DFT results

Calculations on SnHg<sub>2</sub>CdTe<sub>4</sub> (space group #82) with r2SCAN meta-GGA (remark: without LO-TO splitting) yield a top optical phonon of 132 cm⁻¹.
With DFT-LDA, we obtain for SrCa4CdSe6 (space group C2/m) (-3.6% biaxial strain in the (010) plane) a calculated band gap of 1.7 eV.
With HSE12s, we obtain for tungsten diarsenide (space group #194) an elastic constant C44 of 73.35 GPa, a Poisson's ratio (Hill average) of 0.291, a longitudinal speed of sound in a polycrystal of 4.712 km/s, a transverse speed of sound in a polycrystal of 2.558 km/s and an elastic Debye temperature of 319.5 K.
Calculations on AlInPAs (space group #25) with DFT (PBEsol) (remark: without LO-TO splitting) yield a top optical phonon of 399 cm⁻¹.